Computed values

formula; case; method; remark; pre-modification mean ICOHP of the back bonds to C that survive, at surface Si that becomes bonded to 1 added Br [eV]; post-modification mean ICOHP of surviving back bonds to C at surface Si bonded to 1 added Br [eV]
4H-SiC(11-20), originally bare, with an adsorbed HBr density of 3.7 nm⁻²; 1.07 nm² cell; r²SCAN+rVV10; from a provisional projection; -8.46; -7.37